Computed values

| compound | symmetry | theory | vF (rms) [10⁵ m/s] | plasma frequency along the a axis [eV] | ωp (E ∥ b) [eV] | ωp (E ∥ c) [eV] |
|---|---|---|---|---|---|---|
| L12 AuCu3 | Pm-3m | r²SCAN | 10.31 | 7.58 | 7.58 | 7.58 |
| Bi4Cd3Ba2 | Cmce | r²SCAN | 5.15 | 4.30 | 1.19 | 1.68 |